mBEEF predicts that a neutral B interstitial in La2GaSb4 (space group P-4m2) (28-atom cell, from the pure elements) (remark: doubtful: it includes the strain energy of another functional's geometry) has a defect formation energy of 2.62 eV. r²SCAN predicts that a neutral missing Au atom (v_Au) (next to 6 Au, 4 Cu and 2 Ga) in Au6Cu3Ga2 (space group P-1, no. 2) (pure-element reservoirs, 33-atom supercell) has a defect formation energy of 0.31 eV. mBEEF gives a neutral Zr antisite on the Ni site (Zr_Ni) in ScZrNi2 (space group Fm-3m, no. 225) (pure-element reservoirs, 32-atom supercell) (remark: doubtful: it includes the strain energy of another functional's geometry) a defect formation energy of 2.83 eV. DFT-LDA gives a neutral missing Se atom (v_Se) (next to 4 Zn) in MgZn2Se3 (space group I-4m2, no. 119) (pure-element reservoirs, 30-atom supercell) (remark: doubtful: it includes the strain energy of another functional's geometry) a defect formation energy of 3.99 eV. HSE gives a neutral Hf antisite on the Ta site (Hf_Ta) (site 1 of 3) in HfTa5Mo6 (space group Immm, no. 71) (pure-element reservoirs, 24-atom supercell) (remark: doubtful: it includes the strain energy of another functional's geometry) a defect formation energy of 0.81 eV. MACE-MPA-0 (machine-learned potential) gives a neutral Zn antisite on the Cd site (Zn_Cd) (site 1 of 2) in ordered Cd0.75Zn0.25O (space group Cmmm, no. 65) (pure-element reservoirs, 32-atom supercell) a defect formation energy of -0.44 eV. GGA-PBEsol gives a neutral Te antisite on the S site (Te_S) (site 1 of 3) in ordered ZnS0.6Te0.4 (space group Cm, no. 8) (pure-element reservoirs, 30-atom supercell) a defect formation energy of 0.86 eV. PET-OMAD-S (machine-learned potential) gives a neutral Ba interstitial in Ba2Zn3Ga4Sn (space group P-4m2) (30-atom cell, from the pure elements) a defect formation energy of 2.66 eV. PET-OMat-S (machine-learned potential) gives a neutral Au vacancy (site 4 of 7) in Au12In3Bi (space group Amm2) (32-atom cell, from the pure elements) a defect formation energy of 0.20 eV. r²SCAN+D3(BJ) predicts that a neutral native Li interstitial (Li_i) in Li2AgBiCl6 (space group R3, no. 146) (pure-element reservoirs, 30-atom supercell) (remark: doubtful: it includes the strain energy of another functional's geometry) has a defect formation energy of -1.19 eV. r²SCAN-L predicts that a neutral missing Zr atom (v_Zr) (site 1 of 2) in Zr2GaN (space group R3m, no. 160) (pure-element reservoirs, 28-atom supercell) (remark: doubtful: it includes the strain energy of another functional's geometry) has a defect formation energy of 3.23 eV. GGA-PBEsol gives a neutral Al vacancy (next to 4 N) in Al5N4As (space group Cm) (30-atom cell, from the pure elements) a defect formation energy of 5.75 eV. PET-OMat-S (machine-learned potential) predicts that a neutral H interstitial defect (H_i) in Mo7RuN8 (space group P3m1, no. 156) (pure-element reservoirs, 32-atom supercell) has a defect formation energy of 1.88 eV. HSE gives a neutral Ge antisite on the Zr site (Ge_Zr) (site 1 of 2) in La2Zr2GeO9 (space group C2/m, no. 12) (pure-element reservoirs, 28-atom supercell) (remark: doubtful: it includes the strain energy of another functional's geometry) a defect formation energy of 5.42 eV. r²SCAN predicts that a neutral Ba vacancy in Ba2Pd6BSb (space group C2/m) (30-atom cell, from the pure elements) has a defect formation energy of 3.51 eV. vdW-DF2 gives a neutral Ga antisite on the Ag site (Ga_Ag) in AgGa6Sn (space group P4/mmm, no. 123) (pure-element reservoirs, 32-atom supercell) (remark: doubtful: it includes the strain energy of another functional's geometry) a defect formation energy of -0.03 eV.